Simulation summary

We ran GGA-PBEsol on a neutral S antisite on the Se site (S_Se) in ordered Mg0.4Zn0.6S0.8Se0.2 [R3m] (40-site supercell, all Δμ = 0 relative to the elemental phases) and found that its defect formation enthalpy ΔH_f is -0.54 eV. We ran GGA-PBEsol on a neutral Pd antisite on the Na site (Pd_Na) in Na4Pd3AuPb4 [C222] (24-site supercell, all Δμ = 0 relative to the elemental phases) and found that its defect formation enthalpy ΔH_f is 0.73 eV. When a neutral Sc vacancy defect (Vac_Sc) (site 1 of 2) in ordered Sc0.5In0.5N [P-3m1] (36-site supercell, all Δμ = 0 relative to the elemental phases) is calculated with LDA (remark: doubtful: it includes the strain energy of another functional's geometry), the defect formation enthalpy ΔH_f is 9.57 eV. When a neutral Ti vacancy defect (Vac_Ti) in ordered Hf0.5Ti0.5Si [Pmc21] (32-site supercell, all Δμ = 0 relative to the elemental phases) is calculated with GGA-PBE (remark: doubtful: it includes the strain energy of another functional's geometry), the defect formation enthalpy ΔH_f is 3.39 eV. We ran PET-OMAD-S (machine-learned potential) on a neutral P antisite on the Zn site (P_Zn) in ZnGeP2 (ZGP) [P-4m2] (32-site supercell, all Δμ = 0 relative to the elemental phases) and found that its defect formation enthalpy ΔH_f is 2.57 eV. When a neutral O vacancy defect (Vac_O) (next to 1 Pb and 2 Ti) in PbTi3O8 [Cmmm] (24-site supercell, all Δμ = 0 relative to the elemental phases) is calculated with GGA-PBE (remark: doubtful: it includes the strain energy of another functional's geometry), the defect formation enthalpy ΔH_f is 1.34 eV. When a neutral Al antisite on the In site (Al_In) in ordered In0.5Al0.5P0.5As0.5 [P3m1] (36-site supercell, all Δμ = 0 relative to the elemental phases) is calculated with GGA-PBE (remark: doubtful: it includes the strain energy of another functional's geometry), the defect formation enthalpy ΔH_f is -1.03 eV. When a neutral P antisite on the N site (P_N) (next to 1 Al) in InAl2N2P [P3m1] (24-site supercell, all Δμ = 0 relative to the elemental phases) is calculated with r²SCAN, the defect formation enthalpy ΔH_f is 1.88 eV. When a neutral C-on-Si antisite in 2H-SiC [P63mc] (under -0.75% of biaxial strain in the (0001) plane, 36-atom cell, C-rich) is calculated with GGA-PBEsol, the defect formation enthalpy ΔH_f is 2.82 eV. We ran PBE+D3(BJ) on a neutral Cl vacancy defect (Vac_Cl) (2-fold site) in HfCl4 (hafnium tetrachloride) [P-1] (30-atom host supercell, Cl-rich regime) and found that its defect formation enthalpy ΔH_f is 4.03 eV. When a neutral H interstitial (H_i) in ordered GeS0.5Se0.5 [R3m] (28-site supercell, all Δμ = 0 relative to the elemental phases) is calculated with GGA-PBE (remark: doubtful: it includes the strain energy of another functional's geometry), the defect formation enthalpy ΔH_f is 1.61 eV. We ran vdW-DF-cx on a neutral Se vacancy defect (Vac_Se) (site 1 of 4) in ordered W0.75Mo0.25Se2 [P-6m2] (36-site supercell, all Δμ = 0 relative to the elemental phases) (remark: doubtful: it includes the strain energy of another functional's geometry) and found that its defect formation enthalpy ΔH_f is 3.05 eV. We ran MACE-MPA-0 (machine-learned potential) on a neutral O vacancy (next to 2 Zr) in Pb2ZrTiO6 [Pm] (30-atom cell, from the pure elements) (remark: doubtful: it relaxed to a cell whose proportions differ from the given one's by over 8%) and found that its defect formation enthalpy ΔH_f is 5.34 eV. We ran GGA-PBEsol on a neutral Si antisite on the Zn site (Si_Zn) in Sc2ZnSiO6 [P21/c] (40-site supercell, all Δμ = 0 relative to the elemental phases) and found that its defect formation enthalpy ΔH_f is 3.06 eV. When a neutral Au vacancy defect (Vac_Au) (site 3 of 3) in Au5CoSn6 [P-3m1] (36-site supercell, all Δμ = 0 relative to the elemental phases) is calculated with GGA-PBE (remark: doubtful: it includes the strain energy of another functional's geometry), the defect formation enthalpy ΔH_f is 0.62 eV. We ran LDA on a neutral Sn antisite on the Te site (Sn_Te) in rock-salt tin monotelluride (32-atom host supercell, Te-rich regime) and found that its defect formation enthalpy ΔH_f is 1.73 eV.